Calculated properties

Formula  Case  Functional  Remark  E_slab+ads − E_slab − E_ads,free [eV]
CO adsorbed on fluorinated monoclinic HfO2(-111), with 18.3 F per nm²  coverage 0.76 per nm², intact  ωB97M-V//r²SCAN+rVV10  not checked against measurements; the surface is metastable, as it has a lower form  -0.37
vinyltrimethylsilane adsorbed on hydroxylated α-Al2O3(0001), with 15.3 bridging OH per nm²  adsorbed as the whole molecule, 0.73 per square nanometre  ωB97M-V//r²SCAN+rVV10  not checked against measurements  -0.62